Simulation summary

* one sulfur atom incorporated in MnP-type RhSi at the rhodium lattice site 0.5 Å below the (011) surface terminated by silicon, b < a < c setting, S relaxes off-site: RPBE on rescaled rev-vdW-DF2 geometries (remark: the same calculation in rev-vdW-DF2 missed its lab check on pure metals; metastable, as the impurity lies lower away from the site) ΔE for host + H2S(g) → host with S replacing one Rh + H2(g) + Rh(s) 1.45 eV, solute segregation energy (zero at the corresponding site 3.3 Å deep, negative where this site is more stable) -1.74 eV
* ruthenium replacing one titanium atom 2.8 Å below the C54 TiSi2(131) surface terminated by silicon and titanium, cell edges a₀ < b₀ < c₀: rev-vdW-DF2 (remark: this method missed its lab check on pure metals) energy to replace one titanium atom with ruthenium using the elemental solids as reservoirs 0.57 eV, solute segregation energy (zero at the corresponding site 4.6 Å deep, negative where this site is more stable) 0.19 eV